orthorhombic CaB₂C₆ [Fmm2, no. 42]
functional: r2SCAN meta-GGA
hole mass (along c): 0.17 m_e
hole mass (along a): 0.18 m_e
hole mass (along b): 32 m_e

orthorhombic YIrGa₄ [Cmcm, no. 63], recoil-free γ-ray resonance absorption by iridium-193
functional: r2SCAN meta-GGA
isomer shift against Ir metal (Ir): 0.43 mm/s

trigonal Pu₃I₇Cl [P3m1, no. 156]
functional: r²SCAN+rVV10
electrons per atom (filled shells, Pu 6d): 1.7
electrons per atom (filled shells, Pu 5f): 5.6
band centre from the Fermi level (filled shells, Pu 5f): -1.04 eV
electrons per atom (filled shells, I 5p): 5.2
band centre from the Fermi level (filled shells, I 5p): -3.28 eV
electrons per atom (filled shells, Cl 3p): 5.3

cubic K₃CrF₆ [Fm3̄m, no. 225]
functional: r²SCAN+U
magnetisation: 0.21 T

monoclinic TiPd₆Al₂ [C2/m, no. 12]
functional: r2SCAN meta-GGA
nearest neighbours (Ti–Pd): 2.50 Å
nearest neighbours (Pd–Al): 2.56 Å

rhombohedral CdNi₄O₈ [R3̄m, no. 166]
functional: r²SCAN+U shifted to the HSE06 gap
refractive index at long wavelengths: 2.54
electronic permittivity: 6.45
refractive index at 589 nm: 2.88
birefringence at long wavelengths: 0.397
birefringence at 589 nm: 0.530
onset of direct absorption at 1 per μm: 2.00 eV

RbBaPdF6 [Imma]
functional: r2SCAN meta-GGA
net moment: 0.00 μB per atom

tetragonal Ba₂CuRuO₆ [I4/mmm, no. 139]
functional: r²SCAN+U
nearest neighbours (Ru–O): 1.91 Å
nearest neighbours (Cu–O): 1.98 Å
nearest neighbours (Ba–O): 2.78 Å

trigonal Tm₂O₂Se [P3̄m1, no. 164]
functional: r2SCAN meta-GGA
electron mass (in the ab plane): 0.57 m_e
electron mass (along c): 0.71 m_e

monoclinic Cs₃PbPu₂O₉ [Cm, no. 8]
functional: r2SCAN meta-GGA
net moment: 0.07 μB per atom

orthorhombic NpPu₂F₁₁ [Ibam, no. 72]
functional: r²SCAN+U
mean Bader charge (Np): 2.91 e
mean Bader charge (Pu): 2.65 e
mean Bader charge (F): -0.75 e

hexagonal MnNiSi [P6̄2m, no. 189]
functional: r2SCAN meta-GGA
quadrupole coupling size (Ni): 0.831 MHz
highest NQR line (Ni): 0.468 MHz